| compound | system | method | remark | result |
|---|---|---|---|---|
| amorphous HfO2 with 6.7 OH/nm² | H2O adsorbed on a full inhibitor layer of butyltrihydroxysilane (bound by Si(nBu)(OH)3 + OH* → SiC4H11O3* + H2O; 4.2 per nm²), simulation cell cross-section 1.19 nm² | transition-state theory on HSE06-D3(BJ)//r2SCAN+rVV10 | r2SCAN+rVV10 missed its lab check on layers' densities and losses; one patch of a glass that a learned potential made; the reference surface relaxed to a lower form | Arrhenius Ea for molecular desorption at 250 °C 0.64 eV; log10 k_des (k_des in s⁻¹) for desorption of the intact molecule at 150 °C 8.7; log10 k_des (k_des in s⁻¹) for desorption of the intact molecule at 250 °C 10.2; log10 k_des (k_des in s⁻¹) for desorption of the intact molecule at 350 °C 11.2; log10 k_des (k_des in s⁻¹) for desorption of the intact molecule at 450 °C 11.9 |
| amorphous Al2O3 with 7.2 OH/nm² | diethylzinc adsorbed on a full inhibitor layer of (dimethylamino)trimethylsilane (bound by SiMe3(NMe2) + H* → SiC3H9* + C2H7N; 2.7 per nm²), less one molecule per cell,, simulation cell cross-section 1.11 nm² | transition-state theory on r2SCAN+rVV10 | not checked against measurements; one patch of a glass that a learned potential made; the slab has a lower form; with estimated vibrations | Arrhenius Ea for molecular desorption at 250 °C 1.21 eV; log10(ν_des / s⁻¹) for desorption of the intact molecule at 250 °C 18.7; log10 k_des (k_des in s⁻¹) for desorption of the intact molecule at 150 °C 4.3; log10 k_des (k_des in s⁻¹) for desorption of the intact molecule at 250 °C 7.0; log10 k_des (k_des in s⁻¹) for desorption of the intact molecule at 350 °C 8.9 |